Computed values

Formula, System, Theory, Remark, Result
Al(CH3)2Cl on the (321) surface of molybdenum, -, rev-vdW-DF2, "this method missed its lab check on binding energies; some starts fell apart, so it may be short-lived", harmonic free energy of adsorption at 10 Pa (200 °C) -1.32 eV; harmonic free energy of adsorption at 10 Pa (300 °C) -1.03 eV; harmonic free energy of adsorption at 10 Pa (400 °C) -0.73 eV
Si(100) (2×1) reconstructed surface with every dimer atom capped by one H, "reaction H2 → H* + H* (opening one of the surface's Si-Si bonds), 1.18 nm² slab cell, gas phase at 10 Pa", transition-state theory on r²SCAN+rVV10, this method missed its lab check on barriers, Arrhenius activation energy of the reaction from the adsorbed state (250 °C) 2.50 eV; log10 of the prefactor of the reaction from the adsorbed state in s⁻¹ (250 °C) 10.6; log10 of the rate constant of the reaction from the adsorbed state in s⁻¹ (250 °C) -13.5; log10 of the reverse rate constant in s⁻¹ (250 °C) -12.5; log10 of the reaction probability per collision (250 °C) -26.3